[r2SCAN] Mo, helium diffusing interstitially, path: the lowest for long-range travel (remark: the same calculation in PBEsol missed its lab check): lowest eigenvalue of the saddle-point elastic dipole tensor relative to the orientation-averaged ground state (positive for lattice expansion) = -1.3 eV, intermediate principal value of the saddle-point elastic dipole tensor relative to the orientation-averaged ground state (positive = expansive) = 1.3 eV, ΔP_max, largest principal elastic dipole of the transition state after subtracting the orientation-averaged ground-state dipole (positive for dilatation of the crystal) = 1.3 eV
[r²SCAN+rVV10] glassy La2Si2O7, reaction Si-O + H2O → Si-OH + H-O of one molecule with one Si-O bond, at one 1.62 Å bond picked for a low product, with the attacked Si bonded to 4 O, and the leaving O to 1 Si and 2 La at angles of 100° and 145° to the bond, at the transition state (remark: a learned potential made the glass; other bonds change too; a higher saddle may lie on the way): partial-Hessian imaginary frequency (remaining host atoms fixed) = 137 cm^-1, Si(attacked)–O(leaving) distance = 1.73 Å, distance between the attacked Si and the O of the molecule = 2.35 Å, O–H distance (O from the molecule, H the transferred atom) = 1.93 Å, leaving O–transferred H separation = 0.98 Å